DFT results

With HSE06, we obtain for trigonal Cd3MgSeTe3 [P3m1, #156] (+1.5% [11-20] uniaxial strain) a lattice parameter a of 4.545 Å, a lattice parameter c of 14.81 Å, a calculated density of 5.104 g/cm3, a mean NN distance of 2.759 Å, a shortest Cd–neighbor distance in the first coordination shell of 2.666 Å and a d_max from Cd to its first coordination shell of 2.849 Å.
With GGA-PBEsol, we obtain for In3GaAs3Sb [Pm] (-0.75% uniaxial strain along [001]) a wavenumber of the lowest-lying optical phonon at the Brillouin zone centre (negative if imaginary) of 30.90 cm-1.